DFT results

Calculations on L21 GaMnCo2 with r2SCAN yield a density of states within about 0.4 eV of the Fermi energy of 0.783 states/eV per atom, a spin polarization near the Fermi level of 10.44 % and a largest atomic spin magnetic moment of 2.907 Bohr magnetons. Experiment gives GaMnCo2 (Fm-3m) an ordered moment of 3 μB (L21, for Mn).
Calculations on a gallium atom occupying an antimony lattice site (4-fold site) in BiAg4Sr2Sb3 (C222, orthorhombic) (1/9 substitution) with optB88-vdW yield a density of states within about 0.4 eV of the Fermi energy of 0.281 states/eV per atom.
With r2SCAN, we obtain for an arsenic atom occupying a cobalt lattice site in L21 Co2MnGe (doped with 25% arsenic) a density of states within about 0.4 eV of the Fermi energy of 0.553 states/eV per atom, a spin polarization near the Fermi level of -24.97 %, a total spin magnetic moment of the cell of 10.07 Bohr magnetons and a largest atomic spin magnetic moment of 3.681 Bohr magnetons.
With r2SCAN, we obtain for a neutral vacant niobium site in NbTa2VC4 (I-4m2, tetragonal) (cell size N_atoms = 32) a density of states within about 0.4 eV of the Fermi energy of 0.348 states/eV per atom.
With WC, we obtain for a neutral vacant iron site in Fe2LaBa3O9 (P-3m1, trigonal) (cell size N_atoms = 30) a density of states within about 0.4 eV of the Fermi energy of 0.513 states/eV per atom, a spin polarization near the Fermi level of -28.19 %, a total spin magnetic moment of the cell of 10.04 Bohr magnetons and a largest atomic spin magnetic moment of 2.383 Bohr magnetons.
Calculations on a sodium atom occupying a barium lattice site in cubic perovskite MoBaO3 (doped with 7.14% sodium) with PBEsol yield a density of states within about 0.4 eV of the Fermi energy of 0.378 states/eV per atom.
Calculations on Ta substituting for Mg in AlB2-type MgB2 (P6/mmm) (1 in 18) with AM05 yield a density of states within about 0.4 eV of the Fermi energy of 0.219 states/eV per atom.
Calculations on a neutral vacant gold site (site 2 of 2) in AgAu6Mg (P-6m2, hexagonal) (cell size N_atoms = 24) with r2SCAN+SOC yield a density of states within about 0.4 eV of the Fermi energy of 0.273 states/eV per atom.
With r2SCAN+SOC, we obtain for Ni4PtMn (P2/m, monoclinic) a density of states within about 0.4 eV of the Fermi energy of 0.814 states/eV per atom, a largest atomic spin magnetic moment of 3.771 Bohr magnetons and a maximum absolute local orbital moment of 0.058 Bohr magnetons.
Calculations on a silicon atom occupying a gallium lattice site (next to 1 Au and 2 Ga) in Ga4Au2Sc3 (C2/m, monoclinic) (1/16 substitution) with r2SCAN+rVV10 yield a density of states within about 0.4 eV of the Fermi energy of 0.429 states/eV per atom.
With PBEsol, we obtain for a molybdenum atom occupying a hafnium lattice site (site 3 of 5) in ZrHf5C3N3 (P3m1, trigonal) (1/15 substitution) a density of states within about 0.4 eV of the Fermi energy of 0.242 states/eV per atom.
Calculations on a neutral vacant tungsten site (site 1 of 2) in ordered Ta0.5Nb0.5WS4 (P3m1, trigonal) (cell size N_atoms = 36) with HSE06 yield a density of states within about 0.4 eV of the Fermi energy of 0.312 states/eV per atom.
Calculations on Al6PtTb2Si4 (R-3m, rhombohedral) with PBEsol yield a density of states within about 0.4 eV of the Fermi energy of 1.140 states/eV per atom, a spin polarization near the Fermi level of -76.88 % and a largest atomic spin magnetic moment of 5.812 Bohr magnetons.
With PBEsol, we obtain for a neutral manganese-on-germanium antisite defect in NiMn2Ge (P4/mmm, tetragonal) (cell size N_atoms = 32) (remark: doubtful) a density of states within about 0.4 eV of the Fermi energy of 0.896 states/eV per atom, a spin polarization near the Fermi level of 0.02 %, a total spin magnetic moment of the cell of 33.22 Bohr magnetons and a largest atomic spin magnetic moment of 2.354 Bohr magnetons.
With r2SCAN, we obtain for a neutral vacant platinum site (next to 12 Pt) in Pt3Mo (P4/mmm, tetragonal) (cell size N_atoms = 36) a density of states within about 0.4 eV of the Fermi energy of 0.829 states/eV per atom.
Calculations on a neutral germanium-on-silicon antisite defect (site 3 of 4) in Si2CGe (Pmc21, orthorhombic) (cell size N_atoms = 32) with HSE12s yield a density of states within about 0.4 eV of the Fermi energy of 0.044 states/eV per atom.
Calculations on kotulskite (PdTe) (P63/mmc) with LDA (VWN) yield a density of states within about 0.4 eV of the Fermi energy of 0.525 states/eV per atom.
Calculations on a hafnium atom occupying an yttrium lattice site (next to 8 Mg and 6 Y) in Y4Mg5Sr (P4/mmm, tetragonal) (1/16 substitution) with optB86b-vdW yield a density of states within about 0.4 eV of the Fermi energy of 1.017 states/eV per atom.
Calculations on a neutral palladium-on-ruthenium antisite defect in Pd5RuNb2 (Pbam, orthorhombic) (cell size N_atoms = 32) with r2SCAN yield a density of states within about 0.4 eV of the Fermi energy of 0.809 states/eV per atom.
Calculations on Ca4Zn3In (I4/mmm) with r2SCAN (remark: doubtful) yield a density of states within about 0.4 eV of the Fermi energy of 0.592 states/eV per atom.
Calculations on a neutral Cu vacancy in Ag5CuSn2 (Fmm2) (32-atom cell) with HISS yield a density of states within about 0.4 eV of the Fermi energy of 0.248 states/eV per atom.
With LDA, we obtain for a silver atom occupying a nickel lattice site in Zn10Ni2Sc (P-1, triclinic) (1/4 substitution) a density of states within about 0.4 eV of the Fermi energy of 0.433 states/eV per atom.
Calculations on a neutral tantalum-on-chromium antisite defect in CrTa3 (P4/mmm, tetragonal) (cell size N_atoms = 32) with r2SCAN yield a density of states within about 0.4 eV of the Fermi energy of 1.114 states/eV per atom.
Calculations on Pb substituting for Al in Ba2Al (I4/mmm) (1 in 9) with SOGGA11 (remark: doubtful: it relaxed to a cell whose proportions differ from the given one's by over 8%) yield a density of states within about 0.4 eV of the Fermi energy of 0.982 states/eV per atom.
With TM, we obtain for D024 Pt3Zr (P63/mmc, hexagonal) a density of states within about 0.4 eV of the Fermi energy of 0.207 states/eV per atom.
Calculations on a neutral vacant barium site (next to 2 Pt and 1 Rh) in Pt3RhBa8 (R-3m, rhombohedral) (cell size N_atoms = 24) with PBEsol yield a density of states within about 0.4 eV of the Fermi energy of 0.624 states/eV per atom.
With HSE06, we obtain for CoMn3V2Si2 (R3m, rhombohedral) (remark: doubtful: the average over energy may be far from the value at the Fermi level itself, and can even change the other way) a density of states within about 0.4 eV of the Fermi energy of 0.017 states/eV per atom.
With r2SCAN, we obtain for a barium atom occupying a lanthanum lattice site in AuPd2La (Pmma, orthorhombic) (1/8 substitution) a density of states within about 0.4 eV of the Fermi energy of 0.346 states/eV per atom.
With r2SCAN+SOC, we obtain for Tl3Ca (Pm-3m, cubic) a density of states within about 0.4 eV of the Fermi energy of 0.487 states/eV per atom.
Calculations on a germanium atom occupying a tin lattice site in BiSn2Cu3 (P63/mmc, hexagonal) (1/12 substitution) with HSE06 yield a density of states within about 0.4 eV of the Fermi energy of 0.349 states/eV per atom.
With r2SCAN, we obtain for a germanium atom occupying an aluminum lattice site (5-fold site) in Al3Zn4MgCa2 (C222, orthorhombic) (1/9 substitution) a density of states within about 0.4 eV of the Fermi energy of 0.380 states/eV per atom.
Calculations on BaZn2Bi2 (I4/mmm) with HSE06 yield a density of states within about 0.4 eV of the Fermi energy of 0.203 states/eV per atom.